Simulation summary

1. Ba3SiO8PH (C2, no. 5): DFT (r2SCAN) calculated smallest direct band-gap energy Eg,dir 5.87 eV
2. Y8C3Se4S (R-3m, no. 166): DFT (r2SCAN) B0 99 GPa
3. ScPd2In2 (R-3m): DFT (r2SCAN) lightness in the CIE L*a*b* color space 78, CIELAB red-green coordinate a* 2, CIELAB yellow-blue coordinate b* 9, C* (CIELAB color) 10
4. Nb2NiZn3 (P63/mmc): DFT (r2SCAN) ε′(633 nm) -1.4, imaginary dielectric function ε2(633 nm) 22
5. VTe2 (R3m, no. 160): r2SCAN+rVV10 ⟨q_Bader⟩(V) 1.12 e, ⟨q_Bader⟩(Te) -0.56 e
6. MoNbTi (I4mm, no. 107): DFT (r2SCAN) N(EF) 1.35 per eV per atom
7. CaAsO2Br (P2_1/m, no. 11): DFT (r2SCAN) hole effective mass along a direction 5° from [101] 0.97 mₑ, m*h,b 1.4 mₑ, hole effective mass along a direction 2° from [10−1] 1.8 mₑ
8. AuPd12La4 (Im-3m, no. 229), Au-197 Mossbauer data: DFT (r2SCAN) nuclear quadrupole splitting of Au 0.00 mm/s